Calculated properties

crystal, case, functional, remark, result
"parallel-oriented InS-on-ZrSe₂ heterobilayer (GaSe-type InS), AbC-BccB", "stacking listed bottom to top, anions in uppercase, layers strained to a common in-plane lattice constant", HSE06-D3(BJ) on r2SCAN+rVV10 geometries, "not checked against measurements; sensitive to the layer spacing, which this method didn't relax", energy relative to AbC AbbA stacking 25.54 meV per unit cell
a parallel bilayer of GaSe-type AlSe on PtSe2 with its upper layer shifted 5/12 of the cell's long diagonal from AbC CaaC stacking, "sites lettered from the bottom, anions in capitals, strained to a common lattice, AbC AbbA is at 1/3", r2SCAN+rVV10, not checked against measurements, energy relative to AbC AbbA stacking 8.22 meV per unit cell; interlayer distance between facing atomic planes 3.303 angstrom; electrostatic potential difference (vacuum above minus vacuum below) 207.5 mV
a bilayer of GaSe-type Ga2SeTe (Se-Ga-Ga-Te from the bottom) on SnSe2 with its upper layer shifted 5/12 of the cell's long diagonal from AbC CaaC stacking, "sites lettered from the bottom, anions in capitals, strained to a common lattice, AbC AbbA is at 1/3", r2SCAN+rVV10, not checked against measurements, energy relative to AbC AbbA stacking 10.82 meV per unit cell; interlayer distance between facing atomic planes 3.230 angstrom; electrostatic potential difference (vacuum above minus vacuum below) 416.8 mV